Calculations on Pd3Au (space group Cmmm) with DFT-LDA yield a density of states within about 0.2 eV of the Fermi energy of 1.440 states/eV per atom and an average vF of 2.812 10⁵ m/s.

With HSE06 hybrid DFT, we obtain for Rh4NiPt5 (space group P3m1) a density of states within about 0.2 eV of the Fermi energy of 0.437 states/eV per atom, a spin polarization near EF of -53.33 % and a highest spin magnetic moment among all atomic sites of 1.611 Bohr magnetons.

Calculations on SrRhIrGe2 (space group I-4m2) ((110) biaxial strain, ε∥ = +1.5%, ε⊥ = 0) with N12 yield a density of states within about 0.2 eV of the Fermi energy of 0.305 states/eV per atom, a strain energy Es of 5.607 meV per atom and an average in-plane stress (σxx + σyy)/2 (tensile > 0) of 3.423 GPa.

Calculations on Co2NiAg3 (space group P3m1) (+2% biaxial strain in the (0001) plane) with r2SCAN meta-GGA yield a density of states within about 0.2 eV of the Fermi energy of 0.719 states/eV per atom, a spin polarization near EF of -60.74 % and a highest spin magnetic moment among all atomic sites of 2.030 Bohr magnetons.

Calculations on Sr2Mn4GaSi3 (space group Amm2) with HSE06 hybrid DFT yield a density of states within about 0.2 eV of the Fermi energy of 0.292 states/eV per atom, a spin polarization near EF of 21.31 % and a highest spin magnetic moment among all atomic sites of 3.759 Bohr magnetons.

With HSE06 hybrid DFT, we obtain for Ta2IrAl5 (space group C2/m) a density of states within about 0.2 eV of the Fermi energy of 0.403 states/eV per atom, an isotropic shear modulus μ (Hill approximation) of 61.22 GPa, a Young's modulus (Voigt–Reuss–Hill average) of 163.2 GPa, an isotropic Poisson ratio (VRH) of 0.333, a polycrystalline longitudinal sound velocity of 5.191 km s⁻¹ and a transverse sound velocity vt of the polycrystalline aggregate of 2.598 km s⁻¹.

With DFT (PBEsol), we obtain for NiAgAl2 (space group Fm-3m) a density of states within about 0.2 eV of the Fermi energy of 0.229 states/eV per atom and an average vF of 10.90 10⁵ m/s.

Calculations on Al3As2Se (space group P-3m1) with vdW-DF-cx yield a density of states within about 0.2 eV of the Fermi energy of 0.164 states/eV per atom.

Calculations on CuO (cupric oxide) (space group P42/mmc) (+2.25% biaxial strain parallel to (110)) with r2SCAN-L yield a density of states within about 0.2 eV of the Fermi energy of 0.571 states/eV per atom, an average vF of 2.879 10⁵ m/s, a strain energy Es of 4.636 meV per atom and an average in-plane stress (σxx + σyy)/2 (tensile > 0) of 2.979 GPa.

With WC, we obtain for RuCoCu2Al6 (space group P3m1) a density of states within about 0.2 eV of the Fermi energy of 0.349 states/eV per atom.

Calculations on Rh2Pt5 (space group C2/m) (+1% [100] uniaxial strain) with DFT (PBEsol) yield a density of states within about 0.2 eV of the Fermi energy of 1.818 states/eV per atom, a strain energy Es of 1.026 meV per atom and a longitudinal stress in uniaxial tension (+) or compression (−) of 2.283 GPa.

Calculations on Ti4AgAl5 (space group P4/mmm) (+0.8% [001] uniaxial strain) with r2SCAN meta-GGA yield a density of states within about 0.2 eV of the Fermi energy of 0.652 states/eV per atom, a strain energy Es of 0.328 meV per atom and a longitudinal stress in uniaxial tension (+) or compression (−) of 0.890 GPa.

Calculations on LaAg2Si2 (space group I4/mmm) with SCAN+rVV10 yield a density of states within about 0.2 eV of the Fermi energy of 0.240 states/eV per atom.

With r2SCAN meta-GGA, we obtain for NdIrAs (space group I41md) (cell parameters taken from NdIrP) a density of states within about 0.2 eV of the Fermi energy of 0.698 states/eV per atom, a spin polarization near EF of 22.01 % and a highest spin magnetic moment among all atomic sites of 2.779 Bohr magnetons.

With DFT (PBEsol), we obtain for Nb6Al2C (space group I4/mmm) a density of states within about 0.2 eV of the Fermi energy of 0.729 states/eV per atom.

Calculations on alpha-TiAu (-0.8% [001] uniaxial strain) with SCAN yield a density of states within about 0.2 eV of the Fermi energy of 0.514 states/eV per atom, an average vF of 4.118 10⁵ m/s, a strain energy Es of 0.312 meV per atom and a longitudinal stress in uniaxial tension (+) or compression (−) of -0.637 GPa.

With DFT (PBEsol), we obtain for SbRuO3 (space group Pm-3m) (remark: doubtful) a density of states within about 0.2 eV of the Fermi energy of 0.783 states/eV per atom, a spin polarization near EF of -30.68 % and a highest spin magnetic moment among all atomic sites of 0.620 Bohr magnetons.

Calculations on Y2Ni2Zn (space group Immm) (+0.75% shear strain between [100] and [010]) with DFT-LDA yield a density of states within about 0.2 eV of the Fermi energy of 0.662 states/eV per atom, a strain energy Es of 0.164 meV per atom and a shearing stress (τ) of 0.414 GPa.

Calculations on RuAg2Cu3 (space group P3m1) (+2.4% biaxial strain parallel to (0001)) with r2SCAN-L yield a density of states within about 0.2 eV of the Fermi energy of 0.525 states/eV per atom and a spin polarization near EF of 2.08 %.

With r2SCAN meta-GGA, we obtain for NbVRu4Zn2 (space group P4/mmm) (+0.5% [110] uniaxial strain) a density of states within about 0.2 eV of the Fermi energy of 0.574 states/eV per atom, a strain energy Es of 0.348 meV per atom and a longitudinal stress in uniaxial tension (+) or compression (−) of 1.545 GPa.

With HSE06 hybrid DFT, we obtain for SrPdNiAl5 (space group Imm2) a density of states within about 0.2 eV of the Fermi energy of 0.260 states/eV per atom, an isotropic shear modulus μ (Hill approximation) of 53.19 GPa, a Young's modulus (Voigt–Reuss–Hill average) of 131.2 GPa, an isotropic Poisson ratio (VRH) of 0.233, a polycrystalline longitudinal sound velocity of 5.874 km s⁻¹ and a transverse sound velocity vt of the polycrystalline aggregate of 3.465 km s⁻¹.

Calculations on Au2PdAg (space group Fm-3m) with r2SCAN+SOC yield a density of states within about 0.2 eV of the Fermi energy of 0.282 states/eV per atom.

With GFN1-xTB (tight binding), we obtain for TaSi3C4 (space group Amm2) a density of states within about 0.2 eV of the Fermi energy of 0.505 states/eV per atom, an isotropic shear modulus μ (Hill approximation) of 85.13 GPa, a Young's modulus (Voigt–Reuss–Hill average) of 220.6 GPa, an isotropic Poisson ratio (VRH) of 0.295, a polycrystalline longitudinal sound velocity of 7.332 km s⁻¹ and a transverse sound velocity vt of the polycrystalline aggregate of 3.951 km s⁻¹.

With vdW-DF-cx, we obtain for MgIn2SiSe6 (space group R-3) (cell parameters taken from MgLa2SiSe6) a density of states within about 0.2 eV of the Fermi energy of 0.182 states/eV per atom.

Calculations on MnTe3 (space group P21/m) with r2SCAN+SOC yield a density of states within about 0.2 eV of the Fermi energy of 0.494 states/eV per atom, a highest spin magnetic moment among all atomic sites of 3.384 Bohr magnetons and a magnitude of the largest atomic orbital magnetic moment of 0.041 Bohr magnetons.

With v2-sregTM, we obtain for BaPbTa2O6 (space group P4/mmm) (+2% biaxial strain parallel to (001)) a density of states within about 0.2 eV of the Fermi energy of 0.354 states/eV per atom.

With r2SCAN meta-GGA, we obtain for Zr3MnPd4 (space group P4/mmm) a density of states within about 0.2 eV of the Fermi energy of 0.599 states/eV per atom.

Calculations on Ag5Pt4Ni (space group Pmmm) with DFT (PBEsol) yield a density of states within about 0.2 eV of the Fermi energy of 0.878 states/eV per atom, a spin polarization near EF of -23.37 %, a highest spin magnetic moment among all atomic sites of 0.289 Bohr magnetons, an isotropic shear modulus μ (Hill approximation) of 36.38 GPa, a Young's modulus (Voigt–Reuss–Hill average) of 102.4 GPa and an isotropic Poisson ratio (VRH) of 0.407.

Calculations on Ni2SiGe (space group Fm-3m) (at 12 GPa) with PBEsol+SOC yield a density of states within about 0.2 eV of the Fermi energy of 0.323 states/eV per atom and an average vF of 6.766 10⁵ m/s.

Calculations on Sc2Ni2Zn (space group Immm) (-0.75% biaxial strain parallel to (010)) with DFT (PBEsol) yield a density of states within about 0.2 eV of the Fermi energy of 0.643 states/eV per atom, a strain energy Es of 1.204 meV per atom and an average in-plane stress (σxx + σyy)/2 (tensile > 0) of -1.493 GPa.

With HSE06 hybrid DFT, we obtain for Ca2Co3NiSi4 (space group C222) a density of states within about 0.2 eV of the Fermi energy of 0.288 states/eV per atom.

Calculations on CrPd2Zn6 (space group C2/m) (on the lattice of CrPd2Au6) with r2SCAN meta-GGA yield a density of states within about 0.2 eV of the Fermi energy of 0.347 states/eV per atom, a spin polarization near EF of 6.68 % and a highest spin magnetic moment among all atomic sites of 3.870 Bohr magnetons.